DFT results

Q: What does r2SCAN+rVV10 give for Cs2HgZnF6 [Fm-3m, No. 225]?
A: The density is 6.47 g/cm³, the energy above competing phases is -4 meV/atom and the cohesive energy is 3.49 eV/atom.

Task: estimate the r2SCAN+rVV10 result for 1144-type CsSrFe4As4.
Answer: density 5.72 g/cm³, energy above competing phases 8 meV/atom, cohesive energy 3.97 eV/atom and states at Fermi level 0.56 per eV per atom